Computed values

Within PBE+U, double perovskite Ba2NiMoO6 is found to have a calculated lowest unoccupied minus highest occupied band energy on the Brillouin-zone sampling grid (can exceed the band gap, 0 if smaller than 0.1 eV) of 2.61 eV.